{"compound": "Ga5Al3N8", "space_group": "Cm", "system": "+0.75% [001] uniaxial strain", "method": "GGA-PBEsol", "average electron effective mass [m₀]": 0.22}
{"compound": "Fe3Ag", "space_group": "Pm-3m", "method": "EAM (force field)", "longitudinal sound velocity v_l (polycrystalline) [km s⁻¹]": 4.508, "polycrystalline shear wave velocity [km s⁻¹]": 2.256, "Debye temperature (elastic) [K]": 314.5}
{"compound": "SnGe4SSe4", "space_group": "C2/m", "system": "+0.5% (001) biaxial strain", "method": "GGA-PBEsol", "a-axis lattice constant [Å]": 13.18, "lattice constant b [Å]": 3.971, "unit-cell edge length c [Å]": 9.679, "density [g/cc]": 5.703, "average nearest-neighbour interatomic distance [Å]": 2.736, "minimum distance from Sn to its nearest neighbors [Å]": 2.877}
{"compound": "Ba2CaOsO6", "space_group": "Fm-3m", "system": "+1% (111) biaxial strain", "method": "GGA-PBEsol", "remark": "not the ground state", "magnetic moment [μ_B/atom]": 0.17}
{"compound": "HfN", "space_group": "P6_3/mmc", "system": "+1.5% (0001) biaxial strain", "method": "GGA-PBEsol", "remark": "doubtful: the k-mesh, or the interpolation on it, may be too coarse", "average DOS within approximately ±0.2 eV of the Fermi level [states/eV per atom]": 0.249, "Fermi velocity averaged over the Fermi surface [10⁵ m/s]": 5.173}
{"compound": "Hf2VN3", "space_group": "P2/m", "system": "+1.2% (001) biaxial strain", "method": "MACE-MPA-0 (machine-learned potential)", "average volume per atom [Å³/atom]": 11.1}
{"compound": "NaBiHf2O6", "space_group": "P4/mmm", "method": "HSE", "computed E_g^dir [eV]": 4.055}
{"compound": "δ-WN", "space_group": "P-6m2", "system": "-2.25% biaxial strain in the (0001) plane", "method": "PET-OMAD-S (machine-learned potential)", "wavenumber of the lowest-lying optical phonon at the Brillouin zone centre (negative if imaginary) [cm-1]": 432.5}